Formula  Symmetry  System  Functional  E_vac − E_CBM [eV]
GaAlSb2  R3m  (11-20) surface, 6.6 Å film  LDA  4.9
scheelite CaWO₄  -  (001) surface plane, slab thickness = 8.6 Å  GGA-PBE  3.6
Ge2SiC  P3m1  (11-20) surface, 8.8 Å film  r²SCAN  4.6
MgZn4S4Se  R3m  (11-20) surface, 7.7 Å film  r²SCAN  3.3